DFT results

| Formula | Space group | Theory | Total magnetic moment per atom [Bohr magnetons per atom] |
|---|---|---|---|
| InAg3F7 | No. 8 | DFT (r2SCAN) | 0.09 |
| Zn2Cu4MnTi | No. 123 | DFT (r2SCAN) | 0.00 |
| NpH3 | Cmc21 | DFT (r2SCAN) | 0.33 |
| TcNpCa2N5 | No. 36 | DFT (r2SCAN) | 0.00 |
| VScCsI6 | No. 149 | r2SCAN+U+rVV10 | 0.33 |
| Ru5FeV6 | No. 71 | DFT (r2SCAN) | 0.07 |
| Tl3CeU2Se6 | C2/m | r2SCAN+rVV10 | 0.00 |
| Rb2Pa(PO4)2 | P-3 | DFT (r2SCAN) | 0.08 |
| IrNiTiSc | No. 216 | DFT (r2SCAN) | 0.00 |
| Ta5VW2 | I4/mmm | DFT (r2SCAN) | 0.00 |
| Ag5Cl2F5 | P-1 | DFT (r2SCAN) | 0.00 |
| RuMnV2 | No. 225 | DFT (r2SCAN) | 0.01 |
| YTa2Fe2 | I4/mmm | DFT (r2SCAN) | 0.00 |
| AgLiRb2F6 | No. 225 | DFT (r2SCAN) | 0.00 |
| V12Au3Al | Pmmm | DFT (r2SCAN) | 0.00 |
| Cr2TlCl6 | No. 11 | r2SCAN+U+rVV10 | 0.78 |
| MnCrVTi | No. 99 | DFT (r2SCAN) | 0.49 |
| Gd4NCl5 | No. 12 | DFT (r2SCAN) | 0.00 |
| CuTlCl2F | No. 140 | DFT (r2SCAN) | 0.00 |
| Al9Ti2Y3 | No. 71 | DFT (r2SCAN) | 0.00 |
| Pd14MnSc | No. 123 | DFT (r2SCAN) | 0.40 |
| PuPbNa2S4 | No. 10 | DFT (r2SCAN) | 0.00 |
| Al8Fe4Ca | No. 139 | DFT (r2SCAN) | 0.61 |
| Mg6CoTe2 | P-62m | DFT (r2SCAN) | 0.00 |